crystal, system, theory, remark, zero-point energy correction to the reaction energy to the separated products [eV]
otherwise clean silicon (001) surface with (2×1) terraces separated by rebonded SB steps, "reaction Br* + H* → HBr(g) (recombinative desorption) at two neighbouring rebonded atoms at a step's foot (Si-Br and Ge-H), 4.73 nm² surface cell", r²SCAN+rVV10, "a structure isn't fully relaxed; the steps were kept buckled, though a level form with spins is lower in some methods", -0.08